Computed values

Sr$_2$Sb$_2$O$_2$S$_3$ (C2/m)
functional: r2SCAN+rVV10
directionally averaged hole effective mass (harmonic mean): 0.539 m_e

CoCN$_2$ (cobalt cyanamide) (P6$_3$/mmc)
functional: hybrid DFT (HSE06)
cell volume per atom: 8.8 A^3/atom